[r²SCAN+rVV10] ZnIn1.5Al0.5Te4 (I-4), random alloy: ΔE_mix = 2.0 meV per atom, Ω (regular solution model) = 0.038 eV per shared site, crystal density = 5.53 g/cm^3, volume in excess of the Vegard's law prediction = 0.0 %
[DFT (r2SCAN)] V2.25Cr0.75S4 (C2/m), random alloy: ΔE_mix = 6.1 meV per atom, Ω (regular solution model) = 0.076 eV per shared site, crystal density = 4.00 g/cm^3, volume in excess of the Vegard's law prediction = 0.4 %